crystal, symmetry, case, method, remark, specific surface energy [J/m2]
Cu-Al compound Cu4Al, "I4/m, No. 87", "(100)-oriented surface, 8.6 Å thick layer", EAM (force field), -, 1.57
erbium copper silicide ErCu2Si2, "I4/mmm, No. 139", "(100)-oriented surface, 5.9 Å thick layer", PET-OMat-S (machine-learned potential), -, 1.58
ordered In0.25Al0.75As, "P3m1, No. 156", "(11-20)-oriented surface, 8.2 Å thick layer", r2SCAN, -, 0.66
La-Ni-Cu compound LaNiCu2, "P-1, No. 2", "(110)-oriented surface, 12.1 Å thick layer", LDA, doubtful: it includes the strain energy of another functional's geometry, 1.29
MgZr4Zn, P4/mmm, "(110) surface, 8.9 Å film", SCAN+rVV10, doubtful: it includes the strain energy of another functional's geometry, 1.74
yttrium zirconium arsenide YZrAs, "P4/nmm, No. 129", "(100)-oriented surface, 4.1 Å thick layer", PBEsol, -, 1.50
Ag-Cu compound Ag9Cu, "P4/m, No. 83", "(110)-oriented surface, 9.0 Å thick layer", PET-MAD-S 1.6 (machine-learned potential), -, 1.18
sodium rhenium fluoride NaReF6, "Fm-3m, No. 225", "(001)-oriented surface, 12.6 Å thick layer", r2SCAN, -, 0.08
silver chromium tin sulfide Ag2Cr2SnS6, "C2/m, No. 12", "(110)-oriented surface, 10.3 Å thick layer", HSE06, doubtful: it includes the strain energy of another functional's geometry, 0.68
Sc-Pd-Zn compound Sc3Pd2Zn, "P4/mmm, No. 123", "(110)-oriented surface, 7.0 Å thick layer", PET-MAD-S 1.6 (machine-learned potential), -, 1.34
Be-Hf compound Be2Hf, "P6/mmm, No. 191", "(11-20)-oriented surface, 15.1 Å thick layer", MS0, doubtful: it includes the strain energy of another functional's geometry, 2.66
cesium aluminum hydride CsAlH2, "Cmcm, No. 63", "(100)-oriented surface, 5.9 Å thick layer", r2SCAN, -, 0.30